Relaxed structures from a DFT study of TaAl3 (I4/mmm); D022 structure, in tension along [111]

They can include metastable forms, forms that only their symmetry keeps from distorting, and reference structures, such as a clean host or a free molecule. Many lattices were held, and may come from another functional.

The crystal (TaAl3), relaxed in r2SCAN with its tensile strain held at 1% and its other strains free:
{"group": "C2/m", "cell": {"a": 5.428, "b": 5.413, "c": 5.039, "beta": 121.96}, "sites": [["Al", "2d", 0, 0.5, 0.5], ["Al", "4g", 0, 0.2497, 0], ["Ta", "2c", 0, 0, 0.5]]}

The crystal (TaAl3), relaxed in r2SCAN with its tensile strain held at 2.5% and its other strains free:
{"group": "C2/m", "cell": {"a": 5.44, "b": 5.403, "c": 5.041, "beta": 121.1}, "sites": [["Al", "2d", 0, 0.5, 0.5], ["Al", "4g", 0, 0.2492, 0], ["Ta", "2c", 0, 0, 0.5]]}

The crystal (TaAl3), relaxed in r2SCAN with its tensile strain held at 5% and its other strains free:
{"group": "C2/m", "cell": {"a": 5.463, "b": 5.392, "c": 5.043, "beta": 119.68}, "sites": [["Al", "2d", 0, 0.5, 0.5], ["Al", "4g", 0, 0.2481, 0], ["Ta", "2c", 0, 0, 0.5]]}

The crystal (TaAl3), relaxed in r2SCAN with its tensile strain held at 7.5% and its other strains free:
{"group": "C2/m", "cell": {"a": 5.487, "b": 5.383, "c": 5.045, "beta": 118.27}, "sites": [["Al", "2d", 0, 0.5, 0.5], ["Al", "4g", 0, 0.247, 0], ["Ta", "2c", 0, 0, 0.5]]}

The crystal (TaAl3), relaxed in r2SCAN with its tensile strain held at 10% and its other strains free:
{"group": "C2/m", "cell": {"a": 5.514, "b": 5.377, "c": 5.046, "beta": 116.86}, "sites": [["Al", "2b", 0, 0.5, 0], ["Al", "4h", 0, 0.246, 0.5], ["Ta", "2a", 0, 0, 0]]}

The crystal (TaAl3), relaxed in r2SCAN with its tensile strain held at 12.5% and its other strains free:
{"group": "C2/m", "cell": {"a": 5.537, "b": 5.363, "c": 5.045, "beta": 115.41}, "sites": [["Al", "2b", 0, 0.5, 0], ["Al", "4h", 0, 0.2451, 0.5], ["Ta", "2a", 0, 0, 0]]}

The crystal (TaAl3), relaxed in r2SCAN with its tensile strain held at 15% and its other strains free:
{"group": "C2/m", "cell": {"a": 5.558, "b": 5.348, "c": 5.044, "beta": 113.94}, "sites": [["Al", "2b", 0, 0.5, 0], ["Al", "4h", 0, 0.2444, 0.5], ["Ta", "2a", 0, 0, 0]]}

The crystal (TaAl3), relaxed in r2SCAN with its tensile strain held at 17.5% and its other strains free:
{"group": "C2/m", "cell": {"a": 5.588, "b": 5.336, "c": 5.041, "beta": 112.52}, "sites": [["Al", "2b", 0, 0.5, 0], ["Al", "4h", 0, 0.2439, 0.5], ["Ta", "2a", 0, 0, 0]]}

The crystal (TaAl3), relaxed in r2SCAN with its tensile strain held at 20% and its other strains free:
{"group": "C2/m", "cell": {"a": 5.613, "b": 5.326, "c": 5.039, "beta": 111.07}, "sites": [["Al", "2b", 0, 0.5, 0], ["Al", "4h", 0, 0.2435, 0.5], ["Ta", "2a", 0, 0, 0]]}

The crystal (TaAl3), relaxed in r2SCAN with its tensile strain held at 22.5% and its other strains free:
{"group": "C2/m", "cell": {"a": 5.646, "b": 5.323, "c": 5.037, "beta": 109.67}, "sites": [["Al", "2b", 0, 0.5, 0], ["Al", "4h", 0, 0.2433, 0.5], ["Ta", "2a", 0, 0, 0]]}

The crystal (TaAl3), relaxed in r2SCAN with its tensile strain held at 27.5% and its other strains free:
{"group": "C2/m", "cell": {"a": 5.704, "b": 5.316, "c": 5.034, "beta": 106.8}, "sites": [["Al", "2b", 0, 0.5, 0], ["Al", "4h", 0, 0.2429, 0.5], ["Ta", "2a", 0, 0, 0]]}

The crystal (TaAl3), relaxed in r2SCAN with its tensile strain held at 30% and its other strains free:
{"group": "C2/m", "cell": {"a": 5.719, "b": 5.314, "c": 5.033, "beta": 105.23}, "sites": [["Al", "2b", 0, 0.5, 0], ["Al", "4h", 0, 0.243, 0.5], ["Ta", "2a", 0, 0, 0]]}

The crystal (TaAl3), relaxed in r2SCAN with its tensile strain held at 25% and its other strains free:
{"group": "C2/m", "cell": {"a": 5.674, "b": 5.318, "c": 5.038, "beta": 108.25}, "sites": [["Al", "2b", 0, 0.5, 0], ["Al", "4h", 0, 0.2431, 0.5], ["Ta", "2a", 0, 0, 0]]}

The crystal (TaAl3), relaxed in PBEsol with its tensile strain held at 1% and its other strains free:
{"group": "C2/m", "cell": {"a": 5.424, "b": 5.41, "c": 5.041, "beta": 121.92}, "sites": [["Al", "2d", 0, 0.5, 0.5], ["Al", "4g", 0, 0.2497, 0], ["Ta", "2c", 0, 0, 0.5]]}

The crystal (TaAl3), relaxed in PBEsol with its tensile strain held at 2.5% and its other strains free:
{"group": "C2/m", "cell": {"a": 5.436, "b": 5.401, "c": 5.041, "beta": 121.05}, "sites": [["Al", "2d", 0, 0.5, 0.5], ["Al", "4g", 0, 0.2491, 0], ["Ta", "2c", 0, 0, 0.5]]}

The crystal (TaAl3), relaxed in PBEsol with its tensile strain held at 5% and its other strains free:
{"group": "C2/m", "cell": {"a": 5.458, "b": 5.389, "c": 5.042, "beta": 119.61}, "sites": [["Al", "2d", 0, 0.5, 0.5], ["Al", "4g", 0, 0.248, 0], ["Ta", "2c", 0, 0, 0.5]]}

The crystal (TaAl3), relaxed in PBEsol with its tensile strain held at 7.5% and its other strains free:
{"group": "C2/m", "cell": {"a": 5.482, "b": 5.381, "c": 5.042, "beta": 118.18}, "sites": [["Al", "2d", 0, 0.5, 0.5], ["Al", "4g", 0, 0.247, 0], ["Ta", "2c", 0, 0, 0.5]]}

The crystal (TaAl3), relaxed in PBEsol with its tensile strain held at 10% and its other strains free:
{"group": "C2/m", "cell": {"a": 5.506, "b": 5.371, "c": 5.042, "beta": 116.75}, "sites": [["Al", "2b", 0, 0.5, 0], ["Al", "4h", 0, 0.246, 0.5], ["Ta", "2a", 0, 0, 0]]}

The crystal (TaAl3), relaxed in PBEsol with its tensile strain held at 12.5% and its other strains free:
{"group": "C2/m", "cell": {"a": 5.529, "b": 5.361, "c": 5.042, "beta": 115.3}, "sites": [["Al", "2b", 0, 0.5, 0], ["Al", "4h", 0, 0.245, 0.5], ["Ta", "2a", 0, 0, 0]]}

The crystal (TaAl3), relaxed in PBEsol with its tensile strain held at 15% and its other strains free:
{"group": "C2/m", "cell": {"a": 5.552, "b": 5.346, "c": 5.038, "beta": 113.83}, "sites": [["Al", "2b", 0, 0.5, 0], ["Al", "4h", 0, 0.2443, 0.5], ["Ta", "2a", 0, 0, 0]]}

The crystal (TaAl3), relaxed in PBEsol with its tensile strain held at 17.5% and its other strains free:
{"group": "C2/m", "cell": {"a": 5.579, "b": 5.336, "c": 5.036, "beta": 112.39}, "sites": [["Al", "2b", 0, 0.5, 0], ["Al", "4h", 0, 0.244, 0.5], ["Ta", "2a", 0, 0, 0]]}

The crystal (TaAl3), relaxed in PBEsol with its tensile strain held at 20% and its other strains free:
{"group": "C2/m", "cell": {"a": 5.604, "b": 5.326, "c": 5.033, "beta": 110.92}, "sites": [["Al", "2b", 0, 0.5, 0], ["Al", "4h", 0, 0.2434, 0.5], ["Ta", "2a", 0, 0, 0]]}

The crystal (TaAl3), relaxed in PBEsol with its tensile strain held at 22.5% and its other strains free:
{"group": "C2/m", "cell": {"a": 5.632, "b": 5.323, "c": 5.032, "beta": 109.49}, "sites": [["Al", "2b", 0, 0.5, 0], ["Al", "4h", 0, 0.2434, 0.5], ["Ta", "2a", 0, 0, 0]]}

The crystal (TaAl3), relaxed in PBEsol with its tensile strain held at 27.5% and its other strains free:
{"group": "C2/m", "cell": {"a": 5.678, "b": 5.316, "c": 5.028, "beta": 106.5}, "sites": [["Al", "2b", 0, 0.5, 0], ["Al", "4h", 0, 0.2429, 0.5], ["Ta", "2a", 0, 0, 0]]}

The crystal (TaAl3), relaxed in PBEsol with its tensile strain held at 30% and its other strains free:
{"group": "C2/m", "cell": {"a": 5.692, "b": 5.314, "c": 5.024, "beta": 104.89}, "sites": [["Al", "2b", 0, 0.5, 0], ["Al", "4h", 0, 0.2429, 0.5], ["Ta", "2a", 0, 0, 0]]}

The crystal (TaAl3), relaxed in PBEsol with its tensile strain held at 25% and its other strains free:
{"group": "C2/m", "cell": {"a": 5.657, "b": 5.319, "c": 5.031, "beta": 108.02}, "sites": [["Al", "2b", 0, 0.5, 0], ["Al", "4h", 0, 0.2431, 0.5], ["Ta", "2a", 0, 0, 0]]}

The crystal (TaAl3), relaxed in RPBE with its tensile strain held at 1% and its other strains free:
{"group": "C2/m", "cell": {"a": 5.497, "b": 5.482, "c": 5.105, "beta": 121.94}, "sites": [["Al", "2d", 0, 0.5, 0.5], ["Al", "4g", 0, 0.2496, 0], ["Ta", "2c", 0, 0, 0.5]]}

The crystal (TaAl3), relaxed in RPBE with its tensile strain held at 2.5% and its other strains free:
{"group": "C2/m", "cell": {"a": 5.51, "b": 5.473, "c": 5.105, "beta": 121.07}, "sites": [["Al", "2d", 0, 0.5, 0.5], ["Al", "4g", 0, 0.249, 0], ["Ta", "2c", 0, 0, 0.5]]}

The crystal (TaAl3), relaxed in RPBE with its tensile strain held at 5% and its other strains free:
{"group": "C2/m", "cell": {"a": 5.533, "b": 5.462, "c": 5.105, "beta": 119.64}, "sites": [["Al", "2d", 0, 0.5, 0.5], ["Al", "4g", 0, 0.2479, 0], ["Ta", "2c", 0, 0, 0.5]]}

The crystal (TaAl3), relaxed in RPBE with its tensile strain held at 7.5% and its other strains free:
{"group": "C2/m", "cell": {"a": 5.557, "b": 5.451, "c": 5.105, "beta": 118.21}, "sites": [["Al", "2d", 0, 0.5, 0.5], ["Al", "4g", 0, 0.2468, 0], ["Ta", "2c", 0, 0, 0.5]]}

The crystal (TaAl3), relaxed in RPBE with its tensile strain held at 10% and its other strains free:
{"group": "C2/m", "cell": {"a": 5.582, "b": 5.441, "c": 5.104, "beta": 116.78}, "sites": [["Al", "2b", 0, 0.5, 0], ["Al", "4h", 0, 0.2458, 0.5], ["Ta", "2a", 0, 0, 0]]}

The crystal (TaAl3), relaxed in RPBE with its tensile strain held at 12.5% and its other strains free:
{"group": "C2/m", "cell": {"a": 5.607, "b": 5.431, "c": 5.103, "beta": 115.34}, "sites": [["Al", "2b", 0, 0.5, 0], ["Al", "4h", 0, 0.2448, 0.5], ["Ta", "2a", 0, 0, 0]]}

The crystal (TaAl3), relaxed in RPBE with its tensile strain held at 15% and its other strains free:
{"group": "C2/m", "cell": {"a": 5.633, "b": 5.416, "c": 5.1, "beta": 113.89}, "sites": [["Al", "2b", 0, 0.5, 0], ["Al", "4h", 0, 0.2442, 0.5], ["Ta", "2a", 0, 0, 0]]}

The crystal (TaAl3), relaxed in RPBE with its tensile strain held at 17.5% and its other strains free:
{"group": "C2/m", "cell": {"a": 5.661, "b": 5.405, "c": 5.098, "beta": 112.46}, "sites": [["Al", "2b", 0, 0.5, 0], ["Al", "4h", 0, 0.2438, 0.5], ["Ta", "2a", 0, 0, 0]]}

The crystal (TaAl3), relaxed in RPBE with its tensile strain held at 20% and its other strains free:
{"group": "C2/m", "cell": {"a": 5.688, "b": 5.397, "c": 5.095, "beta": 111.01}, "sites": [["Al", "2b", 0, 0.5, 0], ["Al", "4h", 0, 0.2434, 0.5], ["Ta", "2a", 0, 0, 0]]}

The crystal (TaAl3), relaxed in RPBE with its tensile strain held at 27.5% and its other strains free:
{"group": "C2/m", "cell": {"a": 5.77, "b": 5.386, "c": 5.089, "beta": 106.64}, "sites": [["Al", "2b", 0, 0.5, 0], ["Al", "4h", 0, 0.2429, 0.5], ["Ta", "2a", 0, 0, 0]]}

The crystal (TaAl3), relaxed in RPBE with its tensile strain held at 30% and its other strains free:
{"group": "C2/m", "cell": {"a": 5.784, "b": 5.382, "c": 5.085, "beta": 105.04}, "sites": [["Al", "2b", 0, 0.5, 0], ["Al", "4h", 0, 0.243, 0.5], ["Ta", "2a", 0, 0, 0]]}

The crystal (TaAl3), relaxed in RPBE with its tensile strain held at 25% and its other strains free:
{"group": "C2/m", "cell": {"a": 5.743, "b": 5.387, "c": 5.091, "beta": 108.11}, "sites": [["Al", "2b", 0, 0.5, 0], ["Al", "4h", 0, 0.243, 0.5], ["Ta", "2a", 0, 0, 0]]}

The crystal (TaAl3), relaxed in RPBE with its tensile strain held at 22.5% and its other strains free:
{"group": "C2/m", "cell": {"a": 5.717, "b": 5.39, "c": 5.094, "beta": 109.58}, "sites": [["Al", "2b", 0, 0.5, 0], ["Al", "4h", 0, 0.2431, 0.5], ["Ta", "2a", 0, 0, 0]]}
